RPBE on r2SCAN geometries gives vacancy-mediated migration of W in molybdenum mononitride (space group Pnma, #62) (on Mo's site, paired with a vacancy of Mo, axes b < c < a) (remark: not checked against measurements; the perfect host can distort, which makes this less sure; activation energies built on it missed their lab check) a migration barrier (along [100]) of 2.72 eV, a upper bound on the migration barrier (in all three dimensions) of 2.91 eV and a top of the highest hop in which the guest moves (above the lowest guest-vacancy pair) of 2.37 eV.
HSE06 gives interstitial Mg (Mg_{i}) diffusion in rutile germanium(IV) oxide (path: the lowest for long-range travel along one line, charge +2) (remark: not checked against measurements) a migration barrier of 0.38 eV, a migration volume (positive if pressure raises the barrier) of 1.4 Å³, a slope of the migration barrier with tensile biaxial strain in the (001) plane of -47 meV/% and a slope of the migration barrier with tensile strain under uniaxial stress along [100] of -13 meV/%.
r2SCAN predicts that N migration by the interstitial mechanism in zinc-blende AlAs (space group F-43m) (path: the lowest for long-range travel, charge -1) (remark: not checked against measurements) has a migration barrier of 1.61 eV, a migration volume (positive if pressure raises the barrier) of -3.2 Å³, a slope of the migration barrier with tensile biaxial strain in the (001) plane (minimum over orientations) of -59 meV/%, a slope of the migration barrier with tensile biaxial strain in the (001) plane (maximum over orientations) of 63 meV/%, a slope of the migration barrier with tensile strain under uniaxial stress along [110] (minimum over orientations) of -53 meV/% and a slope of the migration barrier with tensile strain under uniaxial stress along [110] (maximum over orientations) of 61 meV/%.
DD-r2SCAN gives interstitial Zn (Zn_{i}) diffusion in cuprite red copper oxide (path: the lowest for long-range travel, charge 0) (remark: not checked against measurements) a migration barrier of 0.75 eV.
RPBE gives the Si vacancy on Ru/Si-terminated CsCl-type RuSi(110) (ideal cut) (remark: the same calculation in r2SCAN missed its lab check on pure metals' adatoms) a migration barrier (along [001]) of 0.67 eV, an activation energy of diffusion, formation plus migration (along [001], stoichiometric crystal at 300 °C) of 2.83 eV, a migration barrier (across [001]) of 1.64 eV and an activation energy of diffusion, formation plus migration (across [001], stoichiometric crystal at 300 °C) of 3.80 eV.
PBEsol on r2SCAN geometries predicts that Ti migration by the vacancy mechanism in TaN (space group P-6m2) (on Ta's site, paired with a vacancy of Ta) (remark: not checked against measurements; a lower path may be missing; activation energies built on it missed their lab check) has a migration barrier (within the (001) plane) of 3.63 eV and a top of the highest hop in which the guest moves (above the lowest guest-vacancy pair) of 2.78 eV.
r2SCAN predicts that diffusion of the interstitial O along the Σ5 (310)[001] symmetric tilt grain boundary in CsCl-type RuAl (remark: not checked against measurements) has a migration barrier (along [001]) of 0.83 eV, a migration barrier (along [1-30]) of 2.73 eV, a migration barrier in the easiest direction minus the bulk's of -0.77 eV and a migration barrier in the easiest direction minus the bulk's, plus the segregation energy of -2.46 eV.
PBEsol gives diffusion of the Si vacancy along the coincidence interface of Si-terminated CoSi2(111) with β-Si3N4(0001) (matched at 4:1 surface cells, rotated by 0°, Si3N4 strained by -1.2% and -1.2%) (remark: the same calculation in r2SCAN missed its lab check; an idealized interface) a migration barrier (along [-101]) of 1.26 eV, a migration barrier (along [1-21]) of 1.26 eV, a migration barrier in the easiest direction minus the bulk's of -0.47 eV and a migration barrier in the easiest direction minus the bulk's, plus the segregation energy of -0.93 eV.